Calculated properties

MN12-SX predicts that PbMoSe$_{4}$ [No. 88] has a theoretical band gap of 0.94 eV.